First-principles data

When a surface Ru atom (bonded to H, 6 Al and 4 Ru; 0.1 Å above the adsorbate-free surface's top heavy atom) beside reacted MeSH (split into CH3S (on Ru) and H (on Ru)) on bare RuAl(110) (coverage 1.00 per nm²) is calculated with r2SCAN+rVV10 (remark: other products may be lower), the bond length Ru-H is 1.84 Å, the shortest bond length Ru-Al is 2.57 Å, the longest bond length Ru-Al is 2.62 Å, the shortest bond length Ru-Ru is 2.97 Å and the longest bond length Ru-Ru is 3.04 Å.
When a surface Ru atom (bonded to H and 9 Ru; level with the adsorbate-free surface's top heavy atom; one of 4 alike) beside reacted SiH3 (split into SiH (on Ru) and 2 × H (on Ru)) on pristine ruthenium (0001) substrate (adsorbed at an areal density of 0.99/nm²) is calculated with r2SCAN+rVV10 (remark: other products may be lower), the bond length Ru-H is 1.88 Å, the shortest bond length Ru-Ru is 2.58 Å and the longest bond length Ru-Ru is 2.75 Å.